Simulation summary

Calculations on CdHgZnSe3 (space group No. 21) with DFT (PBEsol) yield a configurational energy (Imm2 ordering taken as zero) of -0.221 meV atom⁻¹.